Q: What does HSE06 hybrid DFT give for a Nb-for-Zr substitution neighboring a F-for-O substitution (Nb_Zr–F_O) in monoclinic O2Zr in No. 14 (charge +1, spin 1/2, on the O site with 3 Zr at a mean 2.09 Å, about C1 symmetry, nucleus: Zr with 7 O at 2.05 to 2.31 Å, 3.5 Å from the atom with the most spin) (remark: hardly checked against measurements for such a metal; the isotropic part is numerically unsure by about 3 MHz; the isotropic part lacks core polarization)?
A: The A(⁹¹Zr) principal value (smallest in magnitude) is -4.20 MHz, the intermediate-magnitude principal value of the ⁹¹Zr hyperfine tensor is -4.83 MHz and the ⁹¹Zr hyperfine interaction tensor eigenvalue of greatest magnitude is -5.67 MHz.